Computed values

We ran DFT-PBEsol on TiRhCu$_{2}$ (I4/mmm, no. 139) and found that its average volume per atom is 12.8 Å³ per atom.